DFT results

| formula | symmetry | system | theory | remark | result |
|---|---|---|---|---|---|
| a-InGaO (In:Ga = 1:1) | - | O atom (bonded to 1 In and 2 Ga; 3.34 Å from the defect) at interstitial H (charge -1; as a hydroxyl; nearest metals Ga at 2.4 Å, In at 2.5 Å, In at 2.6 Å, Ga at 3.1 Å and In at 3.2 Å) | r2SCAN | not checked against measurements; a learned potential made the glass; metals trap two of the electrons, and in HSE06 such forms are almost never as stable as charge +1; includes a lasting rearrangement of the glass; without the cell's charged background, about 0.2 eV higher per unit of positive charge; with the core hole its sign may differ | ΔEB(O 1s, initial state) with respect to the pristine-film O average -0.29 eV; ΔEB(O 1s, initial state) with respect to the same site in the defect-free cell -0.49 eV |
| alpha-quartz silicon(IV) oxide | - | H-vacancy pair (Hᵢ–Vac_Si), spin state with total moment 1 μB for defect charge -2 and 0 μB for defect charge -3, metastable form of the defect at charge -2 | DD-r2SCAN | one charge is never the lowest (negative U); an unsure charge correction; such values missed their lab check | classical (Franck-Condon) emission energy for radiative electron capture at charge -2 2.95 eV; Franck-Condon photoionization energy for electron release from charge -3 5.86 eV; Eem^vert (h⁺ capture, initial q = -3) 4.72 eV; vertical valence-band-to-defect transition energy, initial charge -2 7.63 eV |
| Ruddlesden-Popper Sr5Ti4O13 with 2 Ba for Sr in 2 formula units | - | lowest arrangement found, stress-free, space group Cc, the ideal Ruddlesden-Popper cell's axes a ≤ b, single domain at 0 K and fixed strain | PBEsol | the same calculation in r2SCAN+rVV10 missed its lab check; functionals disagree on whether it's polar; seems to include a switch that may be irreversible; the cell is polar, so this may be a frozen ferroelectric's response | ΔD/(ε0 ΔE) along b between E = ±1 MV/cm 210; induced polarisation along the b axis at 1 MV/cm, in the stiffer sense 11.00 μC/cm2; b-axis energy storage density (ESD) at 1 MV/cm in the stiffer sense 4.35 J/cm³; ΔPb from 0 to 1 MV/cm (E ∥ b, softer sense) 25.95 μC/cm2; Wst (1 MV/cm, E ∥ b, softer sense) 4.19 J/cm³ |
| a shorted capacitor of polar (Pca21) Hf0.5Zr0.5O2 (001) between Ta-ended TaN(111) electrodes | - | 8 cation planes thick, ordered alloy, rock-salt TaN strained to fit the film, abrupt single-domain model, polarization counted from cubic fluorite, with 1/2 O removed for each outermost cation at its top interface, polarized toward the top interface | LDA on r2SCAN+rVV10 geometries | not checked against measurements; an electrode reconstructed; an electrode reconstructed in the reference capacitor; includes any change in the interface's reconstruction | energy of the oxygen-poor interface relative to the stoichiometric one (uncorrected, chemical potential set by O₂ at 0 K) 5.45 eV per O removed |
| orthorhombic Hf0.5Zr0.5O2 between W(001) electrodes | - | O atom (bonded to 2 Zr at 2.13 to 2.31 Å and 2 Hf at 2.17 to 2.30 Å; 3.5 Å from the defect's centre; 4.1 Å into the orthorhombic Hf0.5Zr0.5O2 from the electrode's outer plane that the polarization points away from) at interstitial H (1.5 Å into the orthorhombic Hf0.5Zr0.5O2 from the electrode's outer plane that the polarization points away from) in a stack | PBEsol ΔSCF on r2SCAN geometries | atoms' shifts narrowly missed their lab check; one small model of the interface | O 1s core-level shift relative to the same atom in the defect-free structure 0.03 eV; O 1s initial-state shift referenced to the same atom without the defect 0.04 eV; final-state contribution to the O 1s core-level shift relative to the same atom without the defect -0.01 eV |
| bare monoclinic HfO2(001) | - | ordered monolayer of the alcohol C10H5F17O (R-OH → RO* + H*, R = 1H,1H,2H,2H-perfluorodecyl, H* on a surface anion), 2.53 molecules per nm², 2 per cell | r2SCAN+rVV10 on rev-vdW-DF2 geometries | this kind of calculation missed its lab check; such changes were mostly too negative; the surface may rebuild to a lower form | work function shift ΔΦ on coating (vacuum-level step, excluding band bending) -0.82 eV |
| cubic ruthenium monosilicide (RuSi) | Pm-3m | Br bound to the Ru vacancy | RPBE on rescaled r2SCAN geometries | not checked against measurements; the small cell strains the interstitial, raising its energy | base-10 logarithm of the number of vacancies per host atom needed to bind half of the bromine atoms at 100 °C -65.6; base-10 logarithm of the number of vacancies per host atom needed to bind half of the bromine atoms at 400 °C -36.4; base-10 logarithm of the number of vacancies per host atom needed to bind half of the bromine atoms at 800 °C -22.9 |
| cubic titanium(III) nitride (TiN) | Fm-3m | Os dopant on a Ti site (Os_Ti), chemical potentials bounded by the elemental phases or spontaneous vacancy formation, competing compounds not considered | optB86b-vdW on r2SCAN geometries | not checked against measurements | heat of solution of bulk osmium at the Ti-rich limit 4.89 eV; heat of solution of bulk osmium at the N-rich limit 2.37 eV |
| clean (111) surface of bixbyite Y₂O₃ | - | reaction YCl3(py)2* + 3 H* (on O) → Y vacancy holding 3 H + YCl3(py)2(g) (py = pyridine) at a top Y atom (originally bonded to 5 O), 1.94 nm² supercell | r2SCAN+rVV10 | not checked against measurements; a state may be metastable | desorption energy of the volatile etch product 5.98 eV |
| a-LaAlO₃ | - | reaction Al-O + H2 → Al-H + H-O of one molecule with one Al-O bond, product, typical Al–O bond of 1.81 Å, attacked Al: 5 O, leaving O: 2 Al, 1 La at 114°, 125° to the bond | r2SCAN+rVV10 | a learned potential made the glass; other bonds change too; the attacked bond doesn't fully break | net atomic charge on the attacked Al (Bader) 2.50 e; Bader charge on the leaving O atom -1.55 e; Bader charge on the attacking H atom of the molecule -0.69 e; q_Bader(transferred H) 0.63 e |
| oxidation of the Si–Ge bond in SiH₂(OH)-GeH₃ (a cluster model of SiGe) by aqueous H₂O₂ in the presence of HCl | - | 3 additional explicit water molecules, 1 M preassociated etchant, stepwise oxidation | ωB97M-V/C-PCM//B3LYP-D4 | this method missed its lab check; ωB97M-V's barriers for Ge and SiGe are far above those from measured etch rates | free energy of activation ΔG_act (25 °C, max. rise from reactants or any prior minimum) 85.5 kJ mol⁻¹; decadic logarithm of the Eyring–Polanyi rate per bond in s⁻¹ at 25 °C with the pre-formed etchant complex at 1 mol dm⁻³ -2.2 |
| amorphous Ga₂O₃ | - | O atom (bonded to 3 Ga; 3.33 Å from the defect) at an O vacancy holding one H (charge -1; as H on metal; the missing O was bonded to 3 Ga; nearest metals Ga at 2.0 Å, Ga at 2.0 Å, Ga at 2.6 Å, Ga at 2.7 Å and Ga at 3.0 Å) | r2SCAN | such values missed their lab check; a learned potential made the glass; metals trap two of the electrons | ¹⁷O C_Q 4.91 MHz; ηQ 0.65 |